First-principles data

Rb<sub>6</sub>Sn<sub>5</sub>I<sub>6</sub>F<sub>10</sub> (C2/m, no. 12); r²SCAN + spin-orbit coupling; SOC-induced valence-band spin splitting 0.00 meV; k-linear spin-splitting coefficient of the valence band 0.00 eV Å; energy separation of the spin-split conduction bands 0.00 meV; linear spin-splitting coefficient of the conduction band 0.00 eV Å
KW<sub>2</sub>O<sub>5</sub>(AsO<sub>4</sub>) (P2<sub>1</sub>2<sub>1</sub>2<sub>1</sub>, no. 19); r²SCAN + spin-orbit coupling; SOC-induced valence-band spin splitting 0.00 meV; energy separation of the spin-split conduction bands 0.00 meV
RbBiSiS<sub>4</sub> (P2<sub>1</sub>/c, no. 14); r²SCAN + spin-orbit coupling; SOC-induced valence-band spin splitting 0.00 meV; k-linear spin-splitting coefficient of the valence band 0.00 eV Å; energy separation of the spin-split conduction bands 0.00 meV; linear spin-splitting coefficient of the conduction band 0.00 eV Å
LiMgIrH<sub>6</sub> (lithium magnesium iridium hydride) (P-43m, no. 215); r²SCAN + spin-orbit coupling; SOC-induced valence-band spin splitting 53 meV; Δ<sub>SO</sub> (conduction band) 0.002 eV; energy separation of the spin-split conduction bands 0.00 meV
Cs2Mg2BiP (P4mm); r²SCAN + spin-orbit coupling; SOC-induced valence-band spin splitting 0.00 meV; energy separation of the spin-split conduction bands 0.00 meV
scandium vanadate (P2<sub>1</sub>/c, no. 14); r²SCAN + spin-orbit coupling; SOC-induced valence-band spin splitting 0.00 meV; k-linear spin-splitting coefficient of the valence band 0.00 eV Å; energy separation of the spin-split conduction bands 0.00 meV; linear spin-splitting coefficient of the conduction band 0.00 eV Å
Ruddlesden-Popper cesium tetrachlorocadmate; r²SCAN + spin-orbit coupling; SOC-induced valence-band spin splitting 0.00 meV; k-linear spin-splitting coefficient of the valence band 0.00 eV Å; energy separation of the spin-split conduction bands 0.00 meV; linear spin-splitting coefficient of the conduction band 0.00 eV Å
Sr<sub>2</sub>BiH (strontium bismuth hydride) (P4/nmm, no. 129); r²SCAN + spin-orbit coupling; SOC-induced valence-band spin splitting 0.00 meV; k-linear spin-splitting coefficient of the valence band 0.00 eV Å; energy separation of the spin-split conduction bands 0.00 meV; linear spin-splitting coefficient of the conduction band 0.00 eV Å